crystal  case  method  remark  result
Si(110) slab with one H adsorbed on each Si atom of the top layer  reaction AsH3 → AsH2* + H* (opening one of the surface's Si-Si bonds), 1.25 nm² cell  rev-vdW-DF2//r2SCAN+rVV10  r2SCAN+rVV10 missed its lab check on barriers  Ea from the adsorbed state 2.09 eV; ETS relative to the separated reactants 1.94 eV
α-cristobalite SiO2(101) with a single-silanol density of 4.9 nm⁻²  reaction O-H* + SiH3(NSi2H6) → O-SiH2(NSi2H6)* + H2 (first ligand exchange), 1.63 nm² cell  HSE06-D3(BJ)//r2SCAN+rVV10  r2SCAN+rVV10 missed its lab check on barriers  Ea (from the adsorbed state) 1.46 eV; TS energy relative to isolated reactants 0.80 eV; reverse energy barrier from the product state before desorption 2.17 eV